Simulation summary

At the r²SCAN+U level, U2Pu3O10 [#12] shows a volume of 13.4 Å^3/atom.
At the r²SCAN+rVV10 level, KTl2InBr6 [#148] shows an abs(CQ) for Br of 166 MHz and a highest pure quadrupole resonance frequency of bromine of 83.4 MHz.
According to r2SCAN, TlI-type AgCl has a mean Bader charge on silver atoms of 0.60 e and a mean Bader charge on chlorine atoms of -0.60 e.
At the r2SCAN level, MgVIr2 [P4/mmm] shows an ε″ (interband, 3 eV) of 22 and an ε″ (interband, 5 eV) of 10.
According to r2SCAN, Ba2Ca(PO4)2 [C2/m] (remark: elastically unstable) has an elastic constant C11 of 90.8 GPa, an elastic constant C12 of 48.6 GPa, an elastic constant C13 of 41.9 GPa, an elastic constant C22 of 110 GPa, an elastic constant C23 of 24.0 GPa and an elastic constant C33 of 101 GPa.
At the r2SCAN level, LuCuB5O10 [#72] shows a me* (DOS) of 15 m_e, a conduction-band effective DOS at 300 K of 1.4e+21 cm^-3, a spacing of the two lowest conduction bands in the spin channel of the CBM of 0.00 eV, an energy offset to the CBM of the other spin channel of 3.26 eV, a mh of 7.9 m_e and a mdh* of 4.5 m_e.
At the r2SCAN level, EuIr4B4 [#86] shows a B 2p electron count per atom (filled states) of 2.4 and an occupied B 2p band center relative to the Fermi level of -5.27 eV.
According to r2SCAN, La2RuN3 [#71] has a Drude plasma energy ħΩ_p of 0.46 eV, a root mean square (RMS) electron velocity on the Fermi surface of 2.37 ×10⁵ m/s, a ρ0λ product of 649 ×10⁻¹⁶ Ω m², a minimum plasma frequency of 0.20 eV, an ωp,max of 0.58 eV and a ρ × λ (best axis) of 451 ×10⁻¹⁶ Ω m².